DFT results

When monoclinic Mg(BF₄)₂ (C2/m) is calculated with r²SCAN+rVV10, the elastic stiffness C44 is 30.7 GPa, the elastic stiffness C55 is 37.0 GPa, the elastic stiffness C66 is 34.8 GPa, the elastic stiffness C15 is 13.7 GPa, the elastic stiffness C25 is -17.3 GPa and the elastic stiffness C35 is 0.8 GPa.
We ran DFT (r2SCAN) on BaSrInSn (Amm2) and found that its elastic stiffness C11 is 62.6 GPa, its elastic stiffness C12 is 17.4 GPa, its elastic stiffness C13 is 15.7 GPa, its elastic stiffness C22 is 51.4 GPa, its elastic stiffness C23 is 16.6 GPa and its elastic stiffness C33 is 53.8 GPa.
We ran DFT (r2SCAN) on WNi4Pt3 (C2/m) and found that its elastic stiffness C46 is 11.8 GPa.
We ran DFT (r2SCAN) on hexagonal AlRhO₃ (P6₃/mmc) and found that its elastic stiffness C11 is 402 GPa, its elastic stiffness C12 is 219 GPa, its elastic stiffness C13 is 135 GPa, its elastic stiffness C33 is 407 GPa and its elastic stiffness C44 is 131 GPa.
When monoclinic Ba₅AuP (P2₁/m) is calculated with r²SCAN+rVV10, the elastic stiffness C11 is 21.5 GPa, the elastic stiffness C12 is 4.7 GPa, the elastic stiffness C13 is 8.9 GPa, the elastic stiffness C22 is 34.0 GPa, the elastic stiffness C23 is 9.1 GPa and the elastic stiffness C33 is 20.9 GPa.
We ran DFT (r2SCAN) on SrYRh4 (F-43m) and found that its elastic stiffness C11 is 198 GPa, its elastic stiffness C12 is 115 GPa and its elastic stiffness C44 is 61.3 GPa.
We ran r²SCAN+rVV10 on rhombohedral RbBiS₂ (R3̄m) and found that its elastic stiffness C11 is 80.8 GPa, its elastic stiffness C12 is 22.7 GPa, its elastic stiffness C13 is 29.8 GPa, its elastic stiffness C33 is 73.2 GPa, its elastic stiffness C44 is 29.7 GPa and its elastic stiffness C14 is 14.0 GPa.
When orthorhombic Ta₃GeC (Cmcm) is calculated with DFT (r2SCAN), the elastic stiffness C11 is 373 GPa, the elastic stiffness C12 is 182 GPa, the elastic stiffness C13 is 178 GPa, the elastic stiffness C22 is 317 GPa, the elastic stiffness C23 is 173 GPa and the elastic stiffness C33 is 457 GPa.
When triclinic Co(C₂H₈N₂)(C₂O₄) (P1̄) is calculated with r²SCAN+rVV10, the elastic stiffness C24 is -12.7 GPa, the elastic stiffness C25 is 4.9 GPa, the elastic stiffness C26 is -26.0 GPa, the elastic stiffness C34 is -8.7 GPa, the elastic stiffness C35 is 21.0 GPa and the elastic stiffness C36 is -7.7 GPa.
We ran r²SCAN+rVV10 on triclinic C₇H₄Ag₂O₆S (P1̄) and found that its elastic stiffness C11 is 74.5 GPa, its elastic stiffness C12 is 23.3 GPa, its elastic stiffness C13 is 27.8 GPa, its elastic stiffness C22 is 34.3 GPa, its elastic stiffness C23 is 35.5 GPa and its elastic stiffness C33 is 109 GPa.
When orthorhombic Mn₃C₂ (Pnma) is calculated with DFT (r2SCAN), the elastic stiffness C44 is 156 GPa, the elastic stiffness C55 is 132 GPa and the elastic stiffness C66 is 163 GPa.
We ran r²SCAN+rVV10 on monoclinic C₈H₃BrO₄Zn (P2₁/c) and found that its elastic stiffness C46 is 5.3 GPa.